{"formula": "PaY₂Rb₂Se₆", "sg": "#12", "xc": "r2SCAN+rVV10", "net moment [μB/atom]": 0.09}
{"formula": "CoPrSb₂", "sg": "#129", "xc": "DFT (r2SCAN)", "largest spin moment within a sphere without 4f moments [μB]": 1.41}
{"formula": "Mo₃Nb₂Ta", "sg": "#123", "xc": "DFT (r2SCAN)", "energy of formation [eV/atom]": -0.15}
{"formula": "VCaK₂Cl₆", "sg": "#225", "xc": "r2SCAN+U+rVV10", "distance to the next valence band of its spin [eV]": 0.03}
{"formula": "C₂₆H₃₄N₂O₄", "sg": "#1", "xc": "r2SCAN with spin–orbit coupling", "valence spin splitting [meV]": 1, "conduction spin splitting [meV]": 0.00}
{"formula": "InLi₂NaBr₆", "sg": "#146", "xc": "DFT (r2SCAN)", "r2SCAN gap without the coupling [eV]": 3.24}
{"formula": "NbGa3", "sg": "I4/mmm", "xc": "DFT (r2SCAN)", "reflectance (450 nm) [%]": 56, "reflectance (550 nm) [%]": 51, "reflectance (633 nm) [%]": 53, "reflectance (650 nm) [%]": 53}
{"formula": "ZnLi₂Si", "sg": "#194", "xc": "DFT (r2SCAN)", "interband ε2 (3 eV)": 24, "interband ε2 (5 eV)": 7.8}
{"formula": "Ta₂HfSe₆", "sg": "#12", "xc": "r2SCAN+rVV10", "interband ε2 (3 eV)": 3.1, "interband ε2 (5 eV)": 9.2}
{"formula": "Dy₂Tl₃SbTe₆", "sg": "#12", "xc": "r2SCAN+rVV10 shifted to the HSE06 gap", "remark": "4f levels left out", "calculated onset above band gap [eV]": 0.88, "onset of direct absorption at 10 per μm [eV]": 1.91, "direct absorption at 589 nm [per μm]": 23, "efficiency of an ideal solar cell 0.5 μm thick by direct absorption [%]": 9.9}
{"formula": "Ni₁₂TaTi₃", "sg": "#123", "xc": "DFT (r2SCAN)", "colour CIELAB (L*)": 84, "colour CIELAB (a*)": 4, "colour CIELAB (b*)": -3, "colour CIELAB (C*)": 5}
{"formula": "TaFeTe₃", "sg": "#11", "xc": "hybrid DFT (HSE06)", "calculated least direct gap [eV]": 0.47}